DFT results

compound & system & method & E_surf [J/m2] & experimental value \\
\hline
ramsdellite-type titania & (100) surface, 14.1 Å film & MACE-MPA-0 (machine-learned potential) & 0.33 & TiO2 (rutile, P42/mnm): mean surface energy = 2.2 J/m² (surface enthalpy) \\